DFT results

1. Br1 Pb8 S9 Se2 Sn4 (P1), mid pair: LDA (remark: doubtful: a label or description may not fit the structure that was computed) interaction energy of the pair (negative for attraction) 0.345 eV
2. Ca3 Ga3 Ge2 Pd1 (P31m): r2SCAN lattice constant a 6.940 Å, lattice constant c 4.368 Å
3. (110)-oriented Co1 Ga1 Mn1 surface (I4mm), 8.3 Å thick film: HSE06 (remark: doubtful: it includes the strain energy of another functional's geometry) surface energy 1.4 J/m2
4. C5 Hf3 Ta2 (C2/m), V_C^{×} (site 2 of 3), 30-atom supercell: MS1 density of states within about 0.4 eV of the Fermi level 0.235 states/eV per atom
5. Hf1 Pd5 Zn1 (P4/mmm): PBEsol density of states within about 0.4 eV of the Fermi level 0.609 states/eV per atom
6. Cu1 In1 Sn1 (F-43m): LDA (remark: doubtful: it includes the strain energy of another functional's geometry) formation energy 0.0 eV/atom
7. Hf3 Te8 Ti1, Se_Te (next to 3 Hf) in a sheet, 1 of 24 replaced: r²SCAN+SOC (remark: doubtful: it includes the strain energy of another functional's geometry) substitution energy -0.8 eV
8. Ir1 Mg3 Pt2 Y3 (P31m), Mg_Y^{×}, vs. pure elements, 27 atoms/cell: HSE06 (remark: doubtful: it includes the strain energy of another functional's geometry) formation energy 0.9 eV
9. Co3 Sc1 Ti2 (P4/mmm): r²SCAN+rVV10 (remark: doubtful: it includes the strain energy of another functional's geometry) formation energy -0.4 eV/atom
10. C5 N3 Zr8 (R-3m): SOGGA density of states within about 0.4 eV of the Fermi level 0.238 states/eV per atom
11. L21 TiNi2Sn: r2SCAN lattice constant a 6.067 Å [experiment: a = 6.09 Å (L2_1)]
12. Hf3STe5 (P3m1), As substituting for Te (site 5 of 5), 1 in 20: PET-OMat-S (machine-learned potential) (remark: doubtful: it includes the strain energy of another functional's geometry) substitution energy 1.0 eV
13. zinc-blende InAs (F-43m), Hf_In, 1 of 27 replaced: SevenNet-0+D3(BJ) (machine-learned potential) substitution energy -0.2 eV
14. Si3 Sn1 (P-4m2), V_Si^{×} (site 3 of 5), tin-rich, 24 atoms/cell: PET-OMat-S (machine-learned potential) formation energy 2.2 eV
15. Si3 U1 (Pm-3m), Hf_U, 25% Hf doping: HSEsol density of states within about 0.4 eV of the Fermi level 0.444 states/eV per atom
16. Sc3 Te4 (P-1), P_Te (4-fold site), 1 of 20 replaced: r2SCAN density of states within about 0.4 eV of the Fermi level 0.437 states/eV per atom
17. C15 TmAl2, V_Tm^{×}, 24-atom supercell: PBEsol mean outward shift of the defect site's first shell of neighbours -0.011 Å, largest shift of a host atom 0.174 Å
18. As3 P1 Ru2 (Pm), Pb_P, 1 of 4 replaced: HSE06 (remark: doubtful: it includes the strain energy of another functional's geometry) substitution energy 2.8 eV
19. IrRh3 (Pm-3m), (111) surface, 4.4 Å film: PBEsol calculated band gap 0.0 eV
20. AgCuS (Pnma), (100) surface, 15.9 Å film: PBEsol electron affinity 3.2 eV
21. N1 O2 Ti6 (P-31m): PBEsol lowest optical phonon at the zone centre (negative if imaginary) 172.9 cm⁻¹
22. Ti4PdS8 (F-43m), neutral Ti vacancy, 52-atom cell, from the pure elements: optB86b-vdW (remark: doubtful: it includes the strain energy of another functional's geometry) formation energy 5.2 eV
23. Mg1 Ni5 P2 (Immm): r2SCAN lattice constant a 3.451 Å, lattice constant b 6.379 Å, lattice constant c 8.788 Å, density 6.519 g/cm³, mean distance to the nearest neighbour 2.230 Å, mean distance from P to its 7 nearest neighbours 2.237 Å
24. In1 Pt5, (010)-oriented film, ca. 12 Å thick: HISS density of states within about 0.2 eV of the Fermi level 0.587 states/eV per atom